We ran PBE on the neutral point defect Cu_i in SnSi3CGe3 (R3m, no. 160) (32-atom simulation cell, with respect to the elemental phases) and found that its formation energy is 0.35 eV.
We ran PET-OMat-S+D3(BJ) (machine-learned potential) on the neutral point defect V_S (site 2 of 3) in Ga4SeS3 (P3m1, no. 156) (32-atom simulation cell, with respect to the elemental phases) and found that its formation energy is 3.11 eV.
We ran SevenNet-l3i5 (machine-learned potential) on a neutral Si-on-Ge antisite (site 7 of 7) in SiGe7 (P3m1) (32-atom cell, Ge-rich) and found that its formation energy is -0.13 eV.
When a neutral N interstitial in TaTi3Si4 (Pmmm) (32-atom cell, from the pure elements) is calculated with r2SCAN, the formation energy is 0.46 eV.
When the neutral point defect V_Se (site 6 of 6) in WZr3S2Se6 (P3m1, no. 156) (36-atom simulation cell, with respect to the elemental phases) is calculated with SevenNet-0 (machine-learned potential) (remark: doubtful: it includes the strain energy of another functional's geometry), the formation energy is 2.41 eV.
When the neutral point defect Hf_i in HfZrO4 (Pc, no. 7) (24-atom simulation cell, with respect to the elemental phases) is calculated with PBE, the formation energy is 5.08 eV.
We ran MACE-MPA-0 (machine-learned potential) on the neutral point defect V_Pb in orthorhombic BaPbO3 (30-atom simulation cell, with respect to the elemental phases) and found that its formation energy is 7.01 eV.
When a neutral S interstitial in Na2H6SeSO10 (P1) (40-atom cell, from the pure elements) is calculated with LDA (remark: doubtful: it includes the strain energy of another functional's geometry), the formation energy is -0.21 eV.
We ran SevenNet-0 (machine-learned potential) on a neutral O vacancy (next to 3 Mg and 1 Zn) in MgCdZnO3 (P3m1) (36-atom cell, from the pure elements) and found that its formation energy is 5.57 eV.
We ran PET-OMat-S (machine-learned potential) on the neutral point defect V_Al (site 2 of 3) in GaAlAs2 (P3m1, no. 156) (48-atom simulation cell, with respect to the elemental phases) and found that its formation energy is 3.45 eV.
We ran PBE on the neutral point defect Be_Si in ZrBeSi (P6_3/mmc, no. 194) (24-atom simulation cell, with respect to the elemental phases) (remark: doubtful: it includes the strain energy of another functional's geometry) and found that its formation energy is 1.15 eV.
When the neutral point defect V_Bi in BiPd (P6_3/mmc, no. 194) (palladium-rich, 32 atoms/cell) is calculated with PBE (remark: doubtful: it includes the strain energy of another functional's geometry), the formation energy is 1.08 eV.
When the neutral point defect V_Ta in ferroelectric LiTaO3 (R3c, no. 161) (40-atom simulation cell, with respect to the elemental phases) is calculated with SevenNet-0+D3(BJ) (machine-learned potential), the formation energy is 17.89 eV.
When the neutral point defect V_Zr (site 2 of 3) in Zr3PtS4Te4 (Pm, no. 6) (24-atom simulation cell, with respect to the elemental phases) is calculated with rev-vdW-DF2 (remark: doubtful: it includes the strain energy of another functional's geometry), the formation energy is 5.62 eV.
When the neutral point defect Mo_Si (site 7 of 7) in MoCoNi3Si7 (R3m, no. 160) (36-atom simulation cell, with respect to the elemental phases) is calculated with LDA (remark: doubtful: it includes the strain energy of another functional's geometry), the formation energy is 1.06 eV.
We ran PET-MAD-S 1.6 (machine-learned potential) on a neutral Al-on-Sc antisite in ScAlN2 (C2/m) (under +1% of biaxial strain in the (11-20) plane ({110} on the underlying cubic axes), 36-atom cell, from the pure elements) and found that its formation energy is 1.87 eV.
We ran SevenNet-0 (machine-learned potential) on the neutral point defect Se_Ge in a sheet of GeSb2Se4 (28-atom simulation cell, with respect to the elemental phases) (remark: doubtful: it includes the strain energy of another functional's geometry) and found that its formation energy is 1.04 eV.
We ran PBE on a neutral Se vacancy (next to 1 Hg and 3 Zn) in Hg2Zn3S2Se3 (Cm) (30-atom cell, from the pure elements) (remark: doubtful: it includes the strain energy of another functional's geometry) and found that its formation energy is 1.68 eV.
When a neutral Cu vacancy in vulcanite (CuTe) (Pmmn) (32-atom cell, Cu-rich) is calculated with vdW-DF (remark: doubtful: it includes the strain energy of another functional's geometry), the formation energy is -0.14 eV.
We ran PBEsol on a neutral Sc vacancy (site 1 of 2) in Sc2In3AlN6 (Pm) (24-atom cell, from the pure elements) (remark: doubtful) and found that its formation energy is 8.55 eV.
We ran r2SCAN on the neutral point defect Vac_V in TiVO4 (Cmmm, no. 65) (24-atom simulation cell, with respect to the elemental phases) (remark: doubtful: it includes the strain energy of another functional's geometry) and found that its formation energy is 7.89 eV.
When a neutral S-on-Se antisite in NbMoS2Se2 (P-6m2) (24-atom cell, from the pure elements) is calculated with rev-vdW-DF2 (remark: doubtful: it includes the strain energy of another functional's geometry), the formation energy is -0.69 eV.
We ran LDA on the neutral point defect N_i in TiN (nitrogen-rich, 32 atoms/cell) (remark: doubtful: it includes the strain energy of another functional's geometry) and found that its formation energy is 3.57 eV.
We ran PBEsol on the neutral point defect B_Ga in GaBN2 (P3m1, no. 156) (36-atom simulation cell, with respect to the elemental phases) and found that its formation energy is -1.82 eV.
We ran PET-OMat-S (machine-learned potential) on a neutral Sb-on-Pd antisite in sudburyite (PdSb) (P63/mmc) (32-atom cell, Sb-rich) and found that its formation energy is 1.01 eV.
When the neutral point defect Hf_i in ZrTa2HfN2 (P4mm, no. 99) (24-atom simulation cell, with respect to the elemental phases) is calculated with PET-MAD-S 1.6 (machine-learned potential), the formation energy is 4.80 eV.
When a neutral Ga interstitial in In2ScGaO6 (R3) (40-atom cell, from the pure elements) is calculated with PBEsol, the formation energy is 4.18 eV.
We ran rev-vdW-DF2 on the neutral point defect V_Ga (site 3 of 3) in InGaTe2 (Pm, no. 6) (24-atom simulation cell, with respect to the elemental phases) (remark: doubtful: it includes the strain energy of another functional's geometry) and found that its formation energy is -0.10 eV.
We ran PET-OMat-S (machine-learned potential) on the neutral point defect P_Ga in Ga2PSb (P-4m2, no. 115) (32-atom simulation cell, with respect to the elemental phases) and found that its formation energy is 1.73 eV.
We ran PET-OMAD-S (machine-learned potential) on the neutral point defect V_C in TiHfCN (R3m, no. 160) (64-atom simulation cell, with respect to the elemental phases) and found that its formation energy is 1.82 eV.
We ran PET-OMat-S (machine-learned potential) on the neutral point defect V_Mg in orthorhombic MgSiN2 (Pna2_1, no. 33) (32-atom simulation cell, with respect to the elemental phases) and found that its formation energy is 5.93 eV.
Experimentally, Al (fcc, Fm-3m) has a vacancy formation energy of 0.66 eV (quenching). When the neutral point defect V_Al in hcp Al (36-atom simulation cell, with respect to the elemental phases) is calculated with EAM (force field), the formation energy is 0.81 eV.